Calculated properties

According to PBEsol, NbTaGe(001) (Pnma, #62) (4.2 Å film) has an E_surf of 2.34 J/m2.

According to PET-OMAD-S (machine-learned potential), AlGa2In3N6 (R3, #146) has a formation enthalpy of -0.38 eV per atom.

At the HSE06 level, Au2V3(110) (I4/mmm, #139) (4.3 Å film) shows a computed band gap of 0.00 eV.

At the TM level, Ga2InBa5 (I4/mcm, #140) shows a density of states N(E) averaged over approximately EF ± 0.4 eV of 1.180 states/eV per atom.

According to PBEsol, AuFrI2Cl(100) (I4/mmm, #139) (16.2 Å film) has an E_surf of 0.13 J/m2.

According to r2SCAN+D3(BJ), a 2D sheet of kermesite (Sb2OS2) (P-1, #2) (1 layer) has a VBM depth below vacuum of 5.53 eV.

At the LDA level, an Ir_Rh center in Rh (1 in 27) (remark: doubtful: it includes the strain energy of another functional's geometry) shows an energy of substitution of -0.08 eV.

At the PBEsol level, a Sn_i (q = 0) center in Sn2ZnMg3O8 (Imm2, #44) (28-atom cell, from the pure elements) shows an energy of formation of 5.76 eV.